Simulation summary

Calculations on tetragonal NiRu [P4/nmm, no. 129] with PBEsol yield a ΔH_f of 0.11 eV atom⁻¹.
Calculations on monoclinic ordered InSb0.25As0.5P0.25 [Cm, no. 8] (superlattice with 1/1 periodicity) with PET-OMat-S (machine-learned potential) yield a ΔH_f of -0.17 eV atom⁻¹.
With AM05, we obtain for B19 PdTi [Pmma, no. 51] (remark: doubtful: it includes the strain energy of another functional's geometry) a ΔH_f of -0.55 eV atom⁻¹.
With mBEEF, we obtain for tetragonal Cu3Pd4Mn [P4/mmm, no. 123] (remark: doubtful: it includes the strain energy of another functional's geometry) a ΔH_f of -0.27 eV atom⁻¹.
Calculations on D03 Fe3Ge with r2SCAN (remark: doubtful: it includes the strain energy of another functional's geometry) yield a ΔH_f of 0.00 eV atom⁻¹.
Calculations on monoclinic ordered PbMgSnTe1.5Se1.5 [Pc, no. 7] (superlattice with 2/2 periodicity) with PET-OMat-S (machine-learned potential) yield a ΔH_f of -0.60 eV atom⁻¹.
With PET-OMat-S (machine-learned potential), we obtain for D022 niobium trialuminide a ΔH_f of -0.42 eV atom⁻¹.
Calculations on tetragonal AgCuTh2P2O2 [P-4m2, no. 115] with SevenNet-l3i5 (machine-learned potential) yield a ΔH_f of -1.91 eV atom⁻¹.
Calculations on tetragonal Ag2AuS2 [I4/mmm, no. 139] with RPA@r²SCAN (remark: doubtful: it includes the strain energy of another functional's geometry) yield a ΔH_f of -0.05 eV atom⁻¹.
With RPA@PBEsol, we obtain for hexagonal GaAl4Mn2Ge [P-6m2, no. 187] (superlattice with 1/1 periodicity) (remark: doubtful: it includes the strain energy of another functional's geometry) a ΔH_f of -0.14 eV atom⁻¹.
Calculations on K2FeRuO6 [Fm-3m] (1 + 1 superlattice) with vdW-DF-C09 (remark: doubtful: it includes the strain energy of another functional's geometry) yield a ΔH_f of -1.44 eV atom⁻¹.
Calculations on YNi2SiGe [P4/nmm] (1 + 1 superlattice) with r²SCAN+rVV10 yield a ΔH_f of -0.82 eV atom⁻¹.
With RPA@r²SCAN, we obtain for hexagonal ordered Cr3Sn0.5Ge0.5 [P-6m2, no. 187] (superlattice with 1/1 periodicity) a ΔH_f of 0.16 eV atom⁻¹.
Calculations on monoclinic In2Cd2AgNaS6 [Pc, no. 7] (superlattice with 2/2 periodicity) with HSE06 yield a ΔH_f of -0.74 eV atom⁻¹.
With r2SCAN, we obtain for orthorhombic CuAlPd2 [Pmma, no. 51] (superlattice with 4/4 periodicity) a ΔH_f of -0.56 eV atom⁻¹.
Calculations on cubic ordered Nb3Te0.5S0.5 [Pm-3, no. 200] (superlattice with 1/1 periodicity) with PET-OMAD-S (machine-learned potential) yield a ΔH_f of -0.20 eV atom⁻¹.
Calculations on hexagonal CuNiNa2As2 [P-6m2, no. 187] with PBEsol yield a ΔH_f of -0.18 eV atom⁻¹.
Calculations on orthorhombic Mg4ZnSiAl4 [Pmma, no. 51] (superlattice with 2/2 periodicity) with MS0 yield a ΔH_f of 0.06 eV atom⁻¹.
With PET-OMat-S+D3(BJ) (machine-learned potential), we obtain for Cs2LuScTe4 [R-3m] (2 + 2 superlattice) a ΔH_f of -1.30 eV atom⁻¹.
Calculations on tetragonal PtPdTm2Sb2 [P-4m2, no. 115] (superlattice with 1/1 periodicity) with PBEsol yield a ΔH_f of -1.00 eV atom⁻¹.
Calculations on orthorhombic Cu2BeSiSe2S2 [Amm2, no. 38] (superlattice with 3/3 periodicity) with AM05 (remark: doubtful: it includes the strain energy of another functional's geometry) yield a ΔH_f of -0.41 eV atom⁻¹.
Calculations on cubic AlIrFeTi [F-43m, no. 216] with PET-OMat-S (machine-learned potential) yield a ΔH_f of -0.80 eV atom⁻¹.
With r2SCAN, we obtain for monoclinic PtNiCo2Hf4 [Pm, no. 6] (superlattice with 1/1 periodicity) a ΔH_f of -0.57 eV atom⁻¹.
With PET-MAD-S 1.6 (machine-learned potential), we obtain for trigonal BiAlCsH [P3m1, no. 156] a ΔH_f of -0.39 eV atom⁻¹.